We ran PET-OMAD-S (machine-learned potential) on PbRh6Sn in C2/m, #12 (Cmmm atomic arrangement) and found that its cell volume per atom is 15 Å3/atom.